Calculated properties

| Crystal | Space group | Functional | Result |
|---|---|---|---|
| KHgCo2Cl8 | P-1 | r2SCAN+U+rVV10 | formation enthalpy -1.01 eV atom⁻¹ |
| Fe2TaTe3 | P21/m | r2SCAN+rVV10 | (ρλ)_max (worst transport axis) 363 ×10⁻¹⁶ Ω m²; spin polarization P of the electric current 7 % |